Calculated properties

compound & symmetry & case & functional & result \\
\hline
monoclinic FrRbCu2Te2 & Cm & - & GGA-PBEsol & energy of formation -0.5 eV/atom \\
α′-aluminum hydride & - & neutral H vacancy (site 2 of 4), 72-atom cell & GGA-PBEsol & mean outward shift of the defect site's first shell of neighbours -0.055 Å; largest shift of a host atom 0.086 Å \\